Calculated properties

Task: estimate the DD-RSH-CAM result for an iron substitutional on germanium in cristobalite-like GeSe$_2$ in I$\bar{4}$2d, no. 122.
Answer: d$_{min}$(Fe–Se), q = -2 2.48 Å and Fe off-site displacement, q = -2 0.01 Å

Task: estimate the HSE06 result for interstitial Fe in α-GeSe in Pnma (remark: this charge state isn't settled).
Answer: d$_{min}$(Fe–Se), q = +2 2.42 Å, d$_{min}$(Fe–Ge), q = +1 2.38 Å and d$_{min}$(Fe–Ge), q = 0 2.37 Å

Task: estimate the HSE06 result for iron substituting for tungsten next to one hydrogen adatom in free-standing monolayer 2H-WSe$_2$ (remark: the same atoms are lower as another defect; such sites, shapes and spins missed their lab check).
Answer: shortest Fe–Se bond length, charge state +1 2.37 Å, Bader charge of the Fe atom in charge state +1 0.74 e, shortest H–Se bond length, charge state +1 1.48 Å, z(H) − z(outer atomic plane), charge state q = +1 1.18 Å, Bader charge of the H atom in charge state +1 -0.08 e and shortest Fe–Se bond length, charge state 0 2.46 Å

Q: What does HSE06 give for an iron interstitial in cubic SeZn?
A: The d$_{min}$(Fe–Se), q = +2 is 2.45 Å and the d$_{min}$(Fe–Zn), q = +1 is 2.60 Å.